Crystal, System, Theory, Remark, Result
H loss from adsorbed cyclopentadienyl to give cyclo[CCHCHCHCH]* and H* on Ir(111), -, optB88-vdW//rev-vdW-DF2, not checked against measurements, energy of reaction with all species adsorbed separately 0.66 eV
reaction cyclo[CH(Si)CHCHCHCH]* → (Cp)* + Si* on Si-terminated ZrSi2(021) (axes c < a < b), -, r2SCAN+rVV10//rev-vdW-DF2, not checked against measurements, energy of reaction with all species adsorbed separately -0.22 eV
"disordered RuO2 layer on Ru(0001), with 3.8 OH per nm² (a model of ruthenium's native oxide)", "reaction OH* + AcOH → OAc* + H2O (AcOH = acetic acid), 1.57 nm² supercell", optB88-vdW//r2SCAN+rVV10, not checked against measurements; its electronic state is in doubt; one patch of a glass that a learned potential made; the path is probably at a poor site, "final-state energy with products adsorbed, relative to reactants at infinite separation -1.12 eV; reaction energy from the separated reactants to the separated products -0.30 eV; desorption energy E_des of the gas-phase product 0.83 eV"
hydrogenated amorphous silicon carbide (SiC:H) with 42% H (modelled as Si40C44H60), "reaction Si-H + HF → Si-F + H2 of one molecule with one Si-H bond, at one 1.49 Å bond picked as typical, with the attacked Si bonded to 2 H and 2 C, and the leaving H to 1 Si", PBE0-D3(BJ) on r2SCAN+rVV10 geometries, the same calculation in r2SCAN+rVV10 missed its lab check on reaction energies; the glass is a bond-switching model, "energy change on reaction (starting from the free gas and the empty glass, by-product lost to the gas phase, negative if energetically favoured) -1.10 eV"
bond scission of adsorbed CHCC that gives CH* and C2* on the Al-terminated (110) surface of Al3Ta, -, rev-vdW-DF2, not checked against measurements, energy of reaction with all species adsorbed separately 1.35 eV
CH2C(CH2)CH2O* → CH2C(CH2)CHO* + H* on Ru(10-11), -, r2SCAN+rVV10//rev-vdW-DF2, not checked against measurements, energy of reaction with all species adsorbed separately -0.63 eV
reaction Al(EtCp)I2* → Al(EtCp)I* + I* on Al/Co-terminated CoAl(110), -, optB88-vdW//rev-vdW-DF2, this method puts whole depositions too far uphill; a bond is so stretched that an adsorbate may be little more than its pieces, energy of reaction with all species adsorbed separately -0.10 eV
dissociation of adsorbed HCHO into adsorbed HCO and H on the Hf/N-terminated HfN(100) surface, -, optB88-vdW//rev-vdW-DF2, not checked against measurements; the program warned about an electronic state, energy of reaction with all species adsorbed separately 0.52 eV
clean (0001) facet of Co, "reaction Mo(C6H6)2 → C12H11Mo* + H* (by C-H scission), 0.84 nm² supercell", rev-vdW-DF2//r2SCAN+rVV10, not checked against measurements; a structure isn't fully relaxed, "ΔE, separated reactants → adsorbed products, annealed surface -1.76 eV"
clean (111) facet of Cu, "reaction Ru(tmm)(CO)3 → Ru(tmm)(CO)2* + CO* (Ru(tmm)(CO)3 = tricarbonyl(trimethylenemethane)ruthenium) at a full inhibitor layer of pyridine (bound by pyridine → C5H4N* + ½ H2; 4.7 per nm²), less one molecule per cell,, 1.48 nm² supercell", optB88-vdW//r2SCAN+rVV10, "not checked against measurements; the inhibitors move aside, over an unknown barrier", "final-state energy with products adsorbed, relative to reactants at infinite separation 1.16 eV"
reaction Ti(N(CH3)2)2* → Ti(CH3NCH2)(N(CH3)2)* + H* on Al-terminated Al3Ti(110), -, RPBE//rev-vdW-DF2, this method puts whole depositions too far uphill; the program warned about an electronic state, energy of reaction with all species adsorbed separately 0.37 eV
the reaction Ti(CH3CH(CH3)O)2(NH)* → Ti(CH3CH(CH3)O)2* + NH* on N/Ti-terminated TiN(100), -, optB88-vdW//rev-vdW-DF2, this method puts whole depositions too far uphill, energy of reaction with all species adsorbed separately 1.69 eV
reaction Mo(acac)* → Mo(CH3C(O)CC(CH3)O)* + H* on Mo(110), acac: acetylacetonate, RPBE//rev-vdW-DF2, this method puts whole depositions too far uphill, energy of reaction with all species adsorbed separately -0.41 eV
otherwise clean Si(001)-(2×1) surface, "reaction CH3* + H* → CH4(g) (recombinative desorption) at neighbouring atoms of two dimers in one row (Si-CH3 and Si-H), 2.36 nm² surface cell", HSE06-D3(BJ)//r2SCAN+rVV10, not checked against measurements, "overall reaction energy, products separated 1.67 eV; reaction energy with products still adsorbed 1.44 eV; desorption energy E_des (gaseous product) 0.23 eV"
the reaction MoO(NH)(OH)* → MoO(OH)* + NH* on Mo/N-terminated β-Mo2N(001), -, rev-vdW-DF2, this method puts whole depositions too far uphill, energy of reaction with all species adsorbed separately -0.50 eV
reaction Al(CH2CHCH2)(N(CH3)2)2* → Al(N(CH3)2)2* + CH2CHCH2* on Al/Ir-terminated IrAl(110), -, rev-vdW-DF2, this method puts whole depositions too far uphill, energy of reaction with all species adsorbed separately -0.69 eV
amorphous InGaZnO4 with 6.9 OH per nm², "reaction O-H* + O-AlMe2* → (O)2AlMe* + CH4 (later ligand exchange; following O-H* + AlMe3 → O-AlMe2* + CH4; the grafted Al is bonded to one O and one OH of the surface), 1.16 nm² cell", RPBE//r2SCAN+rVV10, not checked against measurements; one patch of a glass that a learned potential made, "overall reaction energy, products separated -0.65 eV; reaction energy with products still adsorbed -0.56 eV; desorption energy E_des (gaseous product) -0.10 eV"
a-SiO2 (4.1 OH/nm²), "reaction [C4H9O3P]H* + Hf(OtBu)4 → [C4H9O3P]Hf(OtBu)3* + tBuOH (Hf(OtBu)4 = tetrakis(tert-butoxo)hafnium) at a full inhibitor layer of butylphosphonic acid (bound by BuPO3H2 + OH* → PC4H10O3* + H2O; 3.4 per nm²), 1.45 nm² supercell", ωB97M-V//r2SCAN+rVV10, not checked against measurements; a chelated product may be lower; one patch of a glass that a learned potential made; the slab has a lower form, "final-state energy with products adsorbed, relative to reactants at infinite separation -1.30 eV; reaction energy from the separated reactants to the separated products -1.43 eV"
"CoSi2(110), Co/Si-terminated: cyclo[CH(SiH2)CHCHCHCH]* → cyclo[CH(SiH)CHCHCHCH]* + H*", -, r2SCAN+rVV10//rev-vdW-DF2, not checked against measurements, energy of reaction with all species adsorbed separately -0.10 eV
adsorbate-free Si(001)-(2×1), "reaction SnH4(g) → SnH3* + H* (dissociative adsorption) at neighbouring atoms of two dimers in one row (bare Ge and bare Ge), 2.36 nm² surface cell", HSE06-D3(BJ)//r2SCAN+rVV10, "not checked against measurements; a state with two lone dangling bonds may have a lower, spin-polarized form", E(product) − E(separated reactants) -1.95 eV
non-crystalline SiCN hydrogenated to 39 at.% H (cell formula Si36N22C28H54), "reaction Si-H + H2 → Si-H + H2 of one molecule with one Si-H bond, typical-bond average, N = 3", r2SCAN+rVV10, "this method missed its lab check on reaction energies; the glass is a bond-switching model; an exchange, so it measures only a rearrangement of the glass", "energy change on reaction (starting from the free gas and the empty glass, by-product lost to the gas phase, negative if energetically favoured) 0.00 eV"
the reaction C2H5* → C2H4* + H* on Si-terminated Mo3Si(110), -, r2SCAN+rVV10//rev-vdW-DF2, not checked against measurements, energy of reaction with all species adsorbed separately 0.74 eV
clean (110) facet of W, "reaction C2F3O* → CF3* + CO* at a full inhibitor layer of CF3COOH (bound by CF3COOH → C2OF3* + O* + ½ H2; 3.4 per nm²), 1.48 nm² supercell", rev-vdW-DF2//r2SCAN+rVV10, r2SCAN+rVV10 missed its lab check on layers' densities and losses; the products may lie far above their lowest places, energy of reaction to the adsorbed products 1.15 eV
"SiHI* -> SiH* + I* on RhSi(011) with the MnP structure, Si-terminated, in the b < a < c setting", -, r2SCAN+rVV10//rev-vdW-DF2, not checked against measurements, energy of reaction with all species adsorbed separately 0.06 eV